Computed values

## Rh [Fm$\bar{3}$m], (111) cleavage with Te replacing Rh atoms at the fracture plane, Γ_Te = 4.0 nm⁻² (1 per 4 primitive 2D cells), cell charge q = 0, cleaved between atomic planes spaced by 2.19 Å
PBEsol on rescaled r2SCAN geometries results
remark: not checked against measurements
change in unrelaxed cleavage energy per Te atom with respect to the pristine crystal: -1.83 eV
critical stress σ$_{c}$ for rigid cleavage, estimated at the r²SCAN peak-stress opening: 28.7 GPa
relative change in maximum cleavage stress with respect to the pristine crystal, estimated at the separation where the r²SCAN traction peaks: -24.2 %